formula	system	functional	remark	result
In_Al near the a-Al2O3/a-InGaZn4O7 interface	within a-Al2O3, 0.9 Å beyond interface 1, first shell of 4 O	HSE06	one site in one model; the glass itself may hold the carrier; not converged with the cell's size; this method missed its lab check; includes rebonding	ε_vert(+1→0) − E_VBM(a-InGaZn4O7) 2.41 eV; reorganisation energy released in charge state 0 after vertical charge transition from +1 2.07 eV; ΔQ between the relaxed geometries of charge states +1 and 0 16.4 amu^½ Å
an O vacancy near the interface of amorphous HfO2 on amorphous InGaZn4O7	6.6 Å into the amorphous InGaZn4O7 from interface 2, at a site bonded to 1 Ga + 1 In + 2 Zn	HSE06	one site in one model; one charge is only metastable; the glass itself may hold the carrier; a lower structure may be missing; this method missed its lab check; includes rebonding	ε_vert(+1→+2) − E_VBM(a-InGaZn4O7) 0.87 eV; reorganisation energy released in charge state +2 after vertical charge transition from +1 2.27 eV; ΔQ between the relaxed geometries of charge states +2 and +1 16.4 amu^½ Å